Within PET-OMat-S (machine-learned potential), Pb6GaBi [R-3m] is found to have a stiffness matrix element C11 of 43.91 GPa, a stiffness matrix element C12 of 31.98 GPa, a stiffness matrix element C13 of 30.65 GPa, a stiffness matrix element C33 of 33.82 GPa and a stiffness matrix element C44 of 3.58 GPa.
Within DFT (LDA), Ni [Im-3m] (remark: doubtful: the cell is unstable against strain in DFT) is found to have a stiffness matrix element C11 of 225.0 GPa, a stiffness matrix element C12 of 265.4 GPa and a stiffness matrix element C44 of 176.1 GPa.
Within PET-OMat-S (machine-learned potential), VNbSiN [R3m] is found to have a stiffness matrix element C11 of 202.7 GPa, a stiffness matrix element C12 of 136.7 GPa, a stiffness matrix element C13 of 172.2 GPa, a stiffness matrix element C33 of 260.3 GPa and a stiffness matrix element C44 of -1.51 GPa.
HgZnAsI [P3m1] was studied in PBE+D3(BJ) (remark: doubtful), where its stiffness matrix element C11 equals 63.22 GPa, its stiffness matrix element C12 equals 36.10 GPa, its stiffness matrix element C13 equals 13.75 GPa, its stiffness matrix element C33 equals 68.18 GPa and its stiffness matrix element C44 equals 0.12 GPa.
Within DFT (PBEsol), β-TaRu (remark: doubtful: the cell is unstable against strain in DFT) is found to have a stiffness matrix element C11 of 151.0 GPa, a stiffness matrix element C12 of 344.7 GPa and a stiffness matrix element C44 of 91.52 GPa.
Within PET-OMat-S (machine-learned potential), Ga2SbCl [R-3m] is found to have a stiffness matrix element C11 of 33.94 GPa, a stiffness matrix element C12 of 29.65 GPa, a stiffness matrix element C13 of 20.21 GPa, a stiffness matrix element C33 of 43.64 GPa and a stiffness matrix element C44 of -8.30 GPa.
HfSiGe2 [P3m1] was studied in PET-OMat-S (machine-learned potential), where its stiffness matrix element C11 equals 72.75 GPa, its stiffness matrix element C12 equals 34.41 GPa, its stiffness matrix element C13 equals 47.15 GPa, its stiffness matrix element C33 equals 144.6 GPa and its stiffness matrix element C44 equals -62.04 GPa.
Within SevenNet-l3i5 (machine-learned potential), PtAuHg2Ge2 [R-3m] is found to have a stiffness matrix element C11 of 60.77 GPa, a stiffness matrix element C12 of 49.27 GPa, a stiffness matrix element C13 of 36.95 GPa, a stiffness matrix element C33 of 46.38 GPa and a stiffness matrix element C44 of -0.81 GPa.
ordered Ru2Si0.5Ge0.5 [P-6m2] was studied in PET-OMat-S (machine-learned potential), where its stiffness matrix element C11 equals 185.1 GPa, its stiffness matrix element C12 equals 336.5 GPa, its stiffness matrix element C13 equals 184.1 GPa, its stiffness matrix element C33 equals 318.0 GPa and its stiffness matrix element C44 equals 23.78 GPa.
Hf3Si3N8 [P-6] was studied in MACE-MPA-0+D3(BJ) (machine-learned potential), where its stiffness matrix element C11 equals 158.4 GPa, its stiffness matrix element C12 equals 167.0 GPa, its stiffness matrix element C13 equals 98.92 GPa, its stiffness matrix element C33 equals 271.4 GPa and its stiffness matrix element C44 equals 22.23 GPa.
AgCu2Al [Fm-3m] was studied in EAM (force field), where its stiffness matrix element C11 equals 86.26 GPa, its stiffness matrix element C12 equals 110.1 GPa and its stiffness matrix element C44 equals 49.46 GPa.
Within DFT (PBEsol), MoCo [Pm-3m] (remark: not the ground state; doubtful) is found to have a stiffness matrix element C11 of 150.9 GPa.
Within SevenNet-0 (machine-learned potential), MgScGaC2 [P-4m2] is found to have a stiffness matrix element C11 of 112.1 GPa, a stiffness matrix element C12 of 155.1 GPa, a stiffness matrix element C13 of 58.83 GPa, a stiffness matrix element C33 of 225.0 GPa and a stiffness matrix element C44 of 40.02 GPa.
PtNi3Zn4 [R3] was studied in PET-OMat-S (machine-learned potential), where its stiffness matrix element C11 equals 168.1 GPa, its stiffness matrix element C12 equals 126.6 GPa, its stiffness matrix element C13 equals 119.7 GPa, its stiffness matrix element C33 equals 162.2 GPa and its stiffness matrix element C44 equals -8.80 GPa.
elemental ruthenium [Im-3m] was studied in DFT (PBE) (remark: doubtful: the cell is unstable against strain in DFT), where its stiffness matrix element C11 equals 45.99 GPa, its stiffness matrix element C12 equals 397.0 GPa and its stiffness matrix element C44 equals 173.7 GPa.
Within MACE-MPA-0 (machine-learned potential), Mg4PbSi [R3m] is found to have a stiffness matrix element C11 of 58.76 GPa, a stiffness matrix element C12 of 31.77 GPa, a stiffness matrix element C13 of 25.46 GPa, a stiffness matrix element C33 of 43.30 GPa and a stiffness matrix element C44 of -4.79 GPa.
Within SevenNet-l3i5 (machine-learned potential), Pb4HgSnSe6 [P-3m1] is found to have a stiffness matrix element C11 of 60.33 GPa, a stiffness matrix element C12 of 47.77 GPa, a stiffness matrix element C13 of 39.56 GPa, a stiffness matrix element C33 of 67.09 GPa and a stiffness matrix element C44 of 3.53 GPa.
Within PET-OMat-S (machine-learned potential), ordered As0.5P1.5Ga0.5Al0.5 [P3m1] is found to have a stiffness matrix element C11 of 94.27 GPa, a stiffness matrix element C12 of 55.72 GPa, a stiffness matrix element C13 of 32.48 GPa, a stiffness matrix element C33 of 89.69 GPa and a stiffness matrix element C44 of -23.19 GPa.
strontium monoxide [P4/nmm] was studied in optB88-vdW (remark: doubtful: the cell is unstable against strain in DFT), where its stiffness matrix element C11 equals -86.25 GPa, its stiffness matrix element C12 equals 317.7 GPa, its stiffness matrix element C13 equals -7.11 GPa, its stiffness matrix element C33 equals 89.89 GPa and its stiffness matrix element C44 equals 5.69 GPa.
Within rigid-ion Morse (force field), silicon(IV) oxide [P42/mnm] (on the lattice of GeO2) is found to have a stiffness matrix element C11 of 252.2 GPa, a stiffness matrix element C12 of -25.11 GPa, a stiffness matrix element C13 of 192.3 GPa, a stiffness matrix element C33 of 323.0 GPa and a stiffness matrix element C44 of -14.46 GPa.
Within MACE-MPA-0 (machine-learned potential), ordered Ir2Ge0.5Si0.5 [P-6m2] is found to have a stiffness matrix element C11 of 351.9 GPa, a stiffness matrix element C12 of 447.8 GPa, a stiffness matrix element C13 of 235.7 GPa, a stiffness matrix element C33 of 391.6 GPa and a stiffness matrix element C44 of 54.33 GPa.
Within SevenNet-0 (machine-learned potential), YAl4BN6 [P3m1] is found to have a stiffness matrix element C11 of 138.9 GPa, a stiffness matrix element C12 of 267.0 GPa, a stiffness matrix element C13 of 110.8 GPa, a stiffness matrix element C33 of 348.2 GPa and a stiffness matrix element C44 of -421.1 GPa.
Within MACE-MPA-0 (machine-learned potential), LaCu2PS2 [I4/mmm] is found to have a stiffness matrix element C11 of 91.13 GPa, a stiffness matrix element C12 of 43.47 GPa, a stiffness matrix element C13 of 27.31 GPa, a stiffness matrix element C33 of 83.06 GPa and a stiffness matrix element C44 of -4.95 GPa.
Within rSCAN, Ti [Im-3m] (remark: doubtful: the cell is unstable against strain in DFT) is found to have a stiffness matrix element C11 of 88.07 GPa, a stiffness matrix element C12 of 116.2 GPa and a stiffness matrix element C44 of 41.65 GPa.